Computed values

Calculations on a nearest-neighbor Au_{Si}–Sb_{Si} pair in diamond cubic silicon (space group Fd-3m) (charge +1, spin 1/2, about Cs symmetry, nucleus: Au with 3 Si at 2.41 to 2.42 Å and 1 Sb at 2.61 Å, part of the defect, 2.42 Å from the atom with the most spin) with DD-PBE0 on HSE06 geometries (remark: transition-metal guests' couplings missed their lab check; the ground state is unsure) yield an A_iso(¹⁹⁷Au) of -24.3 MHz and a gold-197 anisotropic hf parameter b (A∥ = a + 2b) of 17.5 MHz.

Calculations on Au on Mg's site in MgO (space group Fm-3m) (charge 0, spin 1/2, about D4h symmetry, nucleus: Au with 6 O at 2.19 to 2.37 Å, part of the defect and with the most spin) with r2SCAN on HSE06 geometries (remark: transition-metal guests' couplings missed their lab check; the orbital term is left out, and may be large) yield an A_iso(¹⁹⁷Au) of -174 MHz and a gold-197 anisotropic hf parameter b (A∥ = a + 2b) of -23.6 MHz.

Calculations on Au on Si's site in 3C-SiC (space group F-43m) (3C polytype, charge +1, spin 1, about C1 symmetry, nucleus: Au with 4 C at 2.10 to 2.12 Å, part of the defect, 2.12 Å from the atom with the most spin) with PBEsol on HSE06 geometries (remark: transition-metal guests' couplings missed their lab check; the ground state is unsure; the orbital term is left out, and may be large) yield an A_iso(¹⁹⁷Au) of -33.3 MHz and a gold-197 anisotropic hf parameter b (A∥ = a + 2b) of -7.26 MHz.

Calculations on Au_{Al} in wurtzite aluminum nitride (charge -1, spin 1/2, about C3v symmetry, nucleus: Au with 4 N at 2.15 to 2.20 Å, part of the defect and with the most spin) with DD-PBE0 on HSE06 geometries (remark: transition-metal guests' couplings missed their lab check; the orbital term is left out, and may be large) yield an A_iso(¹⁹⁷Au) of -108 MHz and a gold-197 anisotropic hf parameter b (A∥ = a + 2b) of 25.7 MHz.